Simulation summary

compound; space group; method; enthalpy of formation [eV atom⁻¹]
Ba3Pb4; #71; DFT (r2SCAN); -0.68
Hf3PbC2; P63/mmc; BEEF-vdW; -0.78